Q: What does r2SCAN+SOC give for La2AsTe [R-3m] (-0.5% biaxial strain in the (11-20) plane)?
A: The density of states N(E) averaged over approximately EF ± 0.2 eV is 0.437 states/eV per atom, the ⟨vF⟩ is 5.438 10⁵ m/s, the ΔE vs. the undeformed cell is 0.593 meV atom⁻¹ and the ⟨σ∥⟩ (tension positive) is -0.597 GPa.

Q: What does LDA+U+SOC give for tetragonal ScPt5Al2 [I4/mmm, #139]?
A: The density of states N(E) averaged over approximately EF ± 0.2 eV is 0.213 states/eV per atom.

Task: estimate the r2SCAN result for tetragonal IrIn6 [P4/mmm, #123] (under an applied pressure of 2 GPa) (remark: doubtful).
Answer: density of states N(E) averaged over approximately EF ± 0.2 eV 0.456 states/eV per atom

Task: estimate the r2SCAN+SOC result for V5Mo3 [Pmm2].
Answer: density of states N(E) averaged over approximately EF ± 0.2 eV 1.048 states/eV per atom

Q: What does mBEEF give for hexagonal Ti4GaSn [P-6m2, #187]?
A: The density of states N(E) averaged over approximately EF ± 0.2 eV is 0.953 states/eV per atom.

Q: What does optB86b-vdW give for orthorhombic Nb2Ti2CN2 [Imm2, #44] (fixed Nb2Mo2CN2 cell)?
A: The density of states N(E) averaged over approximately EF ± 0.2 eV is 0.489 states/eV per atom.

Task: estimate the optB86b-vdW result for tetragonal ZrTaW2Ge2 [P4mm, #99].
Answer: density of states N(E) averaged over approximately EF ± 0.2 eV 0.683 states/eV per atom

Task: estimate the HSE06 result for monoclinic In2AlNAs2 [Cm, #8].
Answer: density of states N(E) averaged over approximately EF ± 0.2 eV 0.011 states/eV per atom

Task: estimate the PBEsol result for orthorhombic Al3GaN2As2 [Amm2, #38].
Answer: density of states N(E) averaged over approximately EF ± 0.2 eV 0.188 states/eV per atom

Task: estimate the HSEsol result for tetragonal Ti2Pt2NiCuAl2 [P-4m2, #115] (uniaxially strained by -3% along [001]).
Answer: density of states N(E) averaged over approximately EF ± 0.2 eV 0.378 states/eV per atom, ΔE vs. the undeformed cell 1.275 meV atom⁻¹ and stress along the uniaxial loading direction (positive for tension) -0.819 GPa

Task: estimate the WC result for orthorhombic PdNiSi2 [Pmn21, #31].
Answer: density of states N(E) averaged over approximately EF ± 0.2 eV 0.300 states/eV per atom

Q: What does LDA (VWN) give for hexagonal Ru4RhAg [P-6m2, #187]?
A: The density of states N(E) averaged over approximately EF ± 0.2 eV is 1.036 states/eV per atom.

Q: What does HSE06 give for tetragonal Sr2CaInC [P4/mmm, #123]?
A: The density of states N(E) averaged over approximately EF ± 0.2 eV is 1.078 states/eV per atom, the G_VRH is 16.57 GPa, the Hill-averaged Young's modulus is 42.71 GPa, the elastic stiffness c11 is 65.13 GPa, the elastic stiffness c12 is 13.20 GPa and the elastic stiffness c13 is 17.95 GPa.

Task: estimate the LDA result for tetragonal ZrWMo [I4mm, #107].
Answer: density of states N(E) averaged over approximately EF ± 0.2 eV 0.694 states/eV per atom and ⟨vF⟩ 5.023 10⁵ m/s

Q: What does PBEsol give for BaAg2ZnSn [Imm2]?
A: The density of states N(E) averaged over approximately EF ± 0.2 eV is 0.366 states/eV per atom, the G_VRH is 19.63 GPa, the Hill-averaged Young's modulus is 52.86 GPa, the ħω_p (directional average) is 4.209 eV, the orientationally averaged ρλ figure of merit is 19.88 10⁻¹⁶ Ω m² and the isotropic Poisson ratio (VRH) is 0.347.

Task: estimate the PBEsol result for tetragonal IrPtNiAl3 [P4mm, #99].
Answer: density of states N(E) averaged over approximately EF ± 0.2 eV 0.312 states/eV per atom, G_VRH 75.78 GPa, Hill-averaged Young's modulus 202.5 GPa, elastic stiffness c11 287.8 GPa, elastic stiffness c12 149.2 GPa and elastic stiffness c13 187.3 GPa

Q: What does optB86b-vdW give for HfNb [P21/m]?
A: The density of states N(E) averaged over approximately EF ± 0.2 eV is 1.359 states/eV per atom and the ⟨vF⟩ is 2.943 10⁵ m/s.

Task: estimate the PBEsol result for orthorhombic Ba2Cd3AgGe4 [C222, #21] (remark: doubtful).
Answer: density of states N(E) averaged over approximately EF ± 0.2 eV 0.196 states/eV per atom

Q: What does r2SCAN give for hexagonal Al5Si [P-62m, #189]?
A: The density of states N(E) averaged over approximately EF ± 0.2 eV is 0.417 states/eV per atom, the ħω_p (directional average) is 11.56 eV, the in-plane Drude plasma frequency is 11.48 eV, the orientationally averaged ρλ figure of merit is 5.581 10⁻¹⁶ Ω m² and the ρ0λ within the basal plane is 5.694 10⁻¹⁶ Ω m².

Q: What does r2SCAN give for HfMoV4 [F-43m]?
A: The density of states N(E) averaged over approximately EF ± 0.2 eV is 1.593 states/eV per atom.

Task: estimate the PBEsol+SOC result for SrCaIr4Ge4 [Cmmm] (+1.5% biaxial strain in the (001) plane, other dimensions held).
Answer: density of states N(E) averaged over approximately EF ± 0.2 eV 0.280 states/eV per atom

Q: What does PBEsol give for tetragonal Pt5Pd [P4/mmm, #123]?
A: The density of states N(E) averaged over approximately EF ± 0.2 eV is 1.767 states/eV per atom, the ħω_p (directional average) is 7.675 eV, the in-plane Drude plasma frequency is 7.901 eV, the ωp ∥ c is 7.203 eV, the orientationally averaged ρλ figure of merit is 4.116 10⁻¹⁶ Ω m² and the ρ0λ within the basal plane is 3.820 10⁻¹⁶ Ω m².

Q: What does r2SCAN give for rhombohedral PtSe [R3m, #160] (+3% biaxial (0001) strain at constant perpendicular cell length)?
A: The density of states N(E) averaged over approximately EF ± 0.2 eV is 0.488 states/eV per atom, the ΔE vs. the undeformed cell is 28.20 meV atom⁻¹ and the ⟨σ∥⟩ (tension positive) is 7.102 GPa.

Task: estimate the HSE12s+SOC result for tetragonal Mo3Ru [P4/mmm, #123] (fixed Ta3Ru cell).
Answer: density of states N(E) averaged over approximately EF ± 0.2 eV 0.968 states/eV per atom and ⟨vF⟩ 3.717 10⁵ m/s